DD-PBE0 on HSE06 geometries predicts that the Si–Ca complex (Si_Al–Ca_Al) in alpha-Al₂O₃ (charge +1, spin 1/2, about C1 symmetry, nucleus: Al with 6 O at 1.85 to 1.99 Å, 1.87 Å from the atom with the most spin) has a quadrupole coupling eQVzz/h of ²⁷Al of -1.36 MHz and a net spin on the atom (in its Voronoi cell) of -0.005 electrons.